Ca$_2$Ni$_3$CuP$_4$ (space group P$\bar{4}$m2, no. 115) | r2SCAN | C$_{abs}$/V of a small sphere in water (400–700 nm) 25 μm²/μm³ | C$_{abs}$/V of a small sphere in water (700–1350 nm) 6.9 μm²/μm³
Cs$_2$LiAgF$_6$ (space group P$\bar{3}$m1, no. 164) | r2SCAN | electron effective mass 36.00 m_e
BaCu2P2S6 (space group P-1) | r2SCAN | elastic modulus c$_{44}$ 19.6 GPa | elastic modulus c$_{55}$ 8.4 GPa | elastic modulus c$_{66}$ 25.5 GPa | elastic modulus c$_{14}$ -4.0 GPa | elastic modulus c$_{15}$ 2.9 GPa | elastic modulus c$_{16}$ -0.4 GPa
SrZn$_2$Sn$_2$ (space group P4/nmm, no. 129) | r2SCAN | DOS at E$_F$ 0.21 per eV per atom